## Pb7Se3Te4 (R-3m), R-3m configuration, 29% heteroatomic pairs
MACE-MPA-0 (machine-learned potential) results
enthalpy of formation: -0.49 eV/atom

## FeCo2PtN (P4/mmm), (001) biaxial strain, ε = +1%
r2SCAN-L results
total magnetic moment per atom: 1.25 μ_B/atom

## PtCo3 (Imm2)
PET-OMat-S (machine-learned potential) results
GH: 94.86 GPa
Hill Young's modulus EH: 240.0 GPa
isotropic Poisson ratio (VRH): 0.265
longitudinal sound velocity vl (polycrystalline): 4.849 km s⁻¹
S-wave velocity of the polycrystalline material: 2.742 km s⁻¹
Debye temperature from elastic constants: 394.0 K

## Pd6AgAl2 (Fmmm)
DFT-r2SCAN results
B0: 164 GPa

## Zr2Pd2Sn (P4/mbm)
DFT-PBEsol results
B0: 147 GPa

## Ir3Co4 (Imm2)
SevenNet-0 (machine-learned potential) results
remark: not the ground state; without LO-TO splitting
highest Γ-point phonon frequency: 215 cm-1

## LaPtAlO6 (P312), (10-10) biaxial strain, ε = -3%
DFT-PBEsol results
volume: 12.4 Å3/atom

## BaSbAs (P2_1/m), under uniaxial strain of -0.5% in the [001] direction
MACE-MPA-0 (machine-learned potential) results
volume: 33.2 Å3/atom